formula, symmetry, method, formation energy from the elements [eV atom⁻¹]
YO(OH), Pmn21, r2SCAN, -2.8
SbBO3, P212121, r2SCAN+rVV10, -2.0
TiNiZn2, Fm-3m, r2SCAN, -0.2
MnRhGe, P-62m, r2SCAN, -0.5